Computed values

With r2SCAN molecular dynamics, we obtain for the recoil ejection of SiCl from the surface of slab of Si(100)-(2×1) with the dimer atoms capped by one OH each along one side of the row and one H each along the other, and 0.8 OH per nm² subsequently exchanged for Cl (single trajectory, recoil energy 10.16 eV, whole SiCl group kicked along the outward surface normal, 3 Si–Si bonds to the surface, group's Si atom 2.10 Å below the topmost atom, 1.18 nm² cell, 0 K) a mag. moment on the SiCl (atomic spheres, 112.3 fs) of 0.12 μB and a mag. moment on the SiCl (atomic spheres, 146.8 fs) of 0.28 μB.